| compound | space group | system | theory | remark | result |
|---|---|---|---|---|---|
| Cs2NaHoCl6 | Fm-3m | - | r²SCAN and r²SCAN+rVV10 | - | static k value 7 |
| BiPdSbO6 | P312 | hole-type charge carriers | HSE06 + SOC | - | Seebeck coefficient at 900 K and a carrier concentration of 1e+18 cm⁻³ 702 uV/K; Seebeck coefficient at 900 K and a carrier concentration of 1e+19 cm⁻³ 505 uV/K; Seebeck coefficient at 900 K and a carrier concentration of 1e+20 cm⁻³ 318 uV/K; Seebeck coefficient at 900 K and a carrier concentration of 1e+21 cm⁻³ 164 uV/K |
| Sr3YCr2O8 | P1 | - | r²SCAN+U and HSE06 | - | highest LO frequency of the IR-active modes 797 1/cm |
| SrPtGe3 | I4mm | holes | r²SCAN + SOC | The undoped crystal's own electrons and holes change the coefficient by 10 μV/K or more up to 10²¹ per cm³ at 300 K, up to 10²¹ at 600 K and up to 10²¹ at 900 K, and the second set's often at heavier doping and lower temperature too. Those values, of which some even have their sign reversed, hang on the overlap, and on giving electrons and holes the same relaxation time. HSE06 gives these bands no gap | Seebeck coefficient at 600 K and a carrier concentration of 1e+18 cm⁻³ -7 uV/K; Seebeck coefficient at 600 K and a carrier concentration of 1e+19 cm⁻³ -7 uV/K; Seebeck coefficient at 600 K and a carrier concentration of 1e+20 cm⁻³ -7 uV/K; Seebeck coefficient at 600 K and a carrier concentration of 1e+21 cm⁻³ -6 uV/K |